DFT (r2SCAN) gives terbium nickel carbide (Tb$_{4}$Ni$_{13}$C$_{4}$) in Cmmm a Tb 5d projected DOS at the Fermi level (states/eV per Tb atom) of 0.25, a Ni 3d projected DOS at the Fermi level (states/eV per Ni atom) of 0.52 and a C 2p projected DOS at the Fermi level (states/eV per C atom) of 0.24. DFT (r2SCAN) gives CaZn$_{6}$ intermetallic in Pnma a Ca 3d projected DOS at the Fermi level (states/eV per Ca atom) of 0.38 and a Zn 3d projected DOS at the Fermi level (states/eV per Zn atom) of 0.006. r2SCAN+rVV10 predicts that barium palladium phosphide (Ba$_{2}$PdP$_{2}$) in C2/m has a Ba 5d projected DOS at the Fermi level (states/eV per Ba atom) of 0.27, a Pd 4d projected DOS at the Fermi level (states/eV per Pd atom) of 0.56 and a P 3p projected DOS at the Fermi level (states/eV per P atom) of 0.63. DFT (r2SCAN) predicts that La3Ir4Ge4 in Immm has a La 5d projected DOS at the Fermi level (states/eV per La atom) of 0.50, a La 4f projected DOS at the Fermi level (states/eV per La atom) of 0.085, an Ir 5d projected DOS at the Fermi level (states/eV per Ir atom) of 0.38, a Ge 4s projected DOS at the Fermi level (states/eV per Ge atom) of 0.029 and a Ge 4p projected DOS at the Fermi level (states/eV per Ge atom) of 0.36. DFT (r2SCAN) gives calcium aluminum silicide (Ca$_{2}$AlSi$_{2}$) in Immm a Ca 3d projected DOS at the Fermi level (states/eV per Ca atom) of 0.36, an Al 3p projected DOS at the Fermi level (states/eV per Al atom) of 0.25 and a Si 3p projected DOS at the Fermi level (states/eV per Si atom) of 0.25. DFT (r2SCAN) predicts that Pt5Cu in C2/m has a Pt 5d projected DOS at the Fermi level (states/eV per Pt atom) of 1.20 and a Cu 3d projected DOS at the Fermi level (states/eV per Cu atom) of 0.37. DFT (r2SCAN) gives Ba$_{4}$Ag$_{2}$Au intermetallic in C2/m a Ba 5d projected DOS at the Fermi level (states/eV per Ba atom) of 0.91, an Ag 4d projected DOS at the Fermi level (states/eV per Ag atom) of 0.023 and an Au 5d projected DOS at the Fermi level (states/eV per Au atom) of 0.030. DFT (r2SCAN) predicts that titanium cobalt antimonide (Ti$_{10}$CoSb$_{5}$) in I422 has a Ti 3d projected DOS at the Fermi level (states/eV per Ti atom) of 1.04, a Co 3d projected DOS at the Fermi level (states/eV per Co atom) of 0.63, a Sb 5s projected DOS at the Fermi level (states/eV per Sb atom) of 0.007 and a Sb 5p projected DOS at the Fermi level (states/eV per Sb atom) of 0.056. r2SCAN+rVV10 predicts that yttrium gallium telluride (Y$_{4}$GaTe$_{3}$) in P2/c has an Y 4d projected DOS at the Fermi level (states/eV per Y atom) of 0.49, a Ga 4s projected DOS at the Fermi level (states/eV per Ga atom) of 0.002, a Ga 4p projected DOS at the Fermi level (states/eV per Ga atom) of 0.16, a Te 5s projected DOS at the Fermi level (states/eV per Te atom) of 0.003 and a Te 5p projected DOS at the Fermi level (states/eV per Te atom) of 0.054. DFT (r2SCAN) predicts that MnFe5Al4 in Pmm2 has a Mn 3d projected DOS at the Fermi level (states/eV per Mn atom) of 0.54, a Fe 3d projected DOS at the Fermi level (states/eV per Fe atom) of 0.58 and an Al 3p projected DOS at the Fermi level (states/eV per Al atom) of 0.19. DFT (r2SCAN) gives yttrium palladium gold silicide (Y$_{2}$Pd$_{3}$AuSi$_{4}$) in P$\bar{4}$m2 an Y 4d projected DOS at the Fermi level (states/eV per Y atom) of 0.50, a Pd 4d projected DOS at the Fermi level (states/eV per Pd atom) of 0.27, an Au 5d projected DOS at the Fermi level (states/eV per Au atom) of 0.10 and a Si 3p projected DOS at the Fermi level (states/eV per Si atom) of 0.28. DFT (r2SCAN) predicts that La$_{2}$IrAgZn$_{4}$ intermetallic in Amm2 has a La 5d projected DOS at the Fermi level (states/eV per La atom) of 0.82, a La 4f projected DOS at the Fermi level (states/eV per La atom) of 0.12, an Ir 5d projected DOS at the Fermi level (states/eV per Ir atom) of 0.41, an Ag 4d projected DOS at the Fermi level (states/eV per Ag atom) of 0.037 and a Zn 3d projected DOS at the Fermi level (states/eV per Zn atom) of 0.009. r2SCAN+rVV10 gives pyrite-type MnTe$_{2}$ in Pa$\bar{3}$ a Mn 3d projected DOS at the Fermi level (states/eV per Mn atom) of 0.047, a Te 5s projected DOS at the Fermi level (states/eV per Te atom) of 0.001 and a Te 5p projected DOS at the Fermi level (states/eV per Te atom) of 0.046. DFT (r2SCAN) gives CaMg$_{2}$Au$_{6}$ intermetallic in Immm a Ca 3d projected DOS at the Fermi level (states/eV per Ca atom) of 0.31 and an Au 5d projected DOS at the Fermi level (states/eV per Au atom) of 0.057. r2SCAN+rVV10 gives Sr$_{2}$AgBi$_{2}$ intermetallic in C2/m a Sr 4d projected DOS at the Fermi level (states/eV per Sr atom) of 0.087, an Ag 4d projected DOS at the Fermi level (states/eV per Ag atom) of 0.019, a Bi 6s projected DOS at the Fermi level (states/eV per Bi atom) of 0.010 and a Bi 6p projected DOS at the Fermi level (states/eV per Bi atom) of 0.20. DFT (r2SCAN) predicts that TaNb2Au in P4mm has a Ta 5d projected DOS at the Fermi level (states/eV per Ta atom) of 0.94, a Nb 4d projected DOS at the Fermi level (states/eV per Nb atom) of 0.81 and an Au 5d projected DOS at the Fermi level (states/eV per Au atom) of 0.17. DFT (r2SCAN) predicts that LaY$_{2}$Rh$_{2}$ intermetallic in Cmcm has a La 5d projected DOS at the Fermi level (states/eV per La atom) of 0.65, a La 4f projected DOS at the Fermi level (states/eV per La atom) of 0.074, an Y 4d projected DOS at the Fermi level (states/eV per Y atom) of 0.75 and a Rh 4d projected DOS at the Fermi level (states/eV per Rh atom) of 0.19. r2SCAN+U predicts that Pu$_{2}$HBr$_{3}$ in C2/m has a Pu 6d projected DOS at the Fermi level (states/eV per Pu atom) of 0.061, a Pu 5f projected DOS at the Fermi level (states/eV per Pu atom) of 2.07, a H 1s projected DOS at the Fermi level (states/eV per H atom) of 0.002 and a Br 4p projected DOS at the Fermi level (states/eV per Br atom) of 0.026. DFT (r2SCAN) predicts that LaMgCuIn intermetallic in F$\bar{4}$3m has a La 5d projected DOS at the Fermi level (states/eV per La atom) of 0.66, a La 4f projected DOS at the Fermi level (states/eV per La atom) of 0.10, a Cu 3d projected DOS at the Fermi level (states/eV per Cu atom) of 0.077, an In 5s projected DOS at the Fermi level (states/eV per In atom) of 0.017 and an In 5p projected DOS at the Fermi level (states/eV per In atom) of 0.46. DFT (r2SCAN) predicts that TaRu$_{3}$ intermetallic in Pm$\bar{3}$m has a Ta 5d projected DOS at the Fermi level (states/eV per Ta atom) of 0.52 and a Ru 4d projected DOS at the Fermi level (states/eV per Ru atom) of 1.03. r2SCAN+U gives praseodymium manganese oxide (PrMn$_{7}$O$_{12}$) in R$\bar{3}$ a Pr 5d projected DOS at the Fermi level (states/eV per Pr atom) of 0.010, a Mn 3d projected DOS at the Fermi level (states/eV per Mn atom) of 0.16 and an O 2p projected DOS at the Fermi level (states/eV per O atom) of 0.070. r2SCAN+rVV10 gives Sb3As in R-3m a Sb 5s projected DOS at the Fermi level (states/eV per Sb atom) of 0.045, a Sb 5p projected DOS at the Fermi level (states/eV per Sb atom) of 0.30, an As 4s projected DOS at the Fermi level (states/eV per As atom) of 0.039 and an As 4p projected DOS at the Fermi level (states/eV per As atom) of 0.29. DFT (r2SCAN) predicts that Ca$_{2}$Pt intermetallic in Fm$\bar{3}$m has a Ca 3d projected DOS at the Fermi level (states/eV per Ca atom) of 0.15 and a Pt 5d projected DOS at the Fermi level (states/eV per Pt atom) of 0.034. DFT (r2SCAN) predicts that ZnIn8Bi2 in Immm has a Zn 3d projected DOS at the Fermi level (states/eV per Zn atom) of 0.005, an In 5s projected DOS at the Fermi level (states/eV per In atom) of 0.13, an In 5p projected DOS at the Fermi level (states/eV per In atom) of 0.32, a Bi 6s projected DOS at the Fermi level (states/eV per Bi atom) of 0.048 and a Bi 6p projected DOS at the Fermi level (states/eV per Bi atom) of 0.46.